RPBE + harmonic transition-state theory on rescaled rev-vdW-DF2 geometries and vibrations run on outward diffusion of H at the Si-terminated ZrSi2(021) surface, axes c < a < b, 1.6 H atoms/nm², from its most stable site 2.58 to 5.16 Å deep to that up to 2.58 Å deep, no tunneling (remark: not checked against measurements) finished: decadic logarithm of the 200 °C rate coefficient in s⁻¹ = 11.1, decadic logarithm of the 300 °C rate coefficient in s⁻¹ = 11.4, decadic logarithm of the 400 °C rate coefficient in s⁻¹ = 11.7